Simulation summary

Task: estimate the DFT (r2SCAN) result for the neutral Ca vacancy (V_Ca) in monoclinic double perovskite Sr₂CaMoO₆ (Ca-rich).
Answer: formation enthalpy 8.82 eV

Task: estimate the the study of adsorption in HSE06+D4 (starting from r2SCAN's structures) result for the (110) tetragonal TiNiCu surface (No. 107).
Answer: HSE06-D4 E_ad of O -1.08 eV, HSE06-D4 E_ad of N -1.35 eV and ΔE_N* − ΔE_O* at the HSE06-D4 level -0.27 eV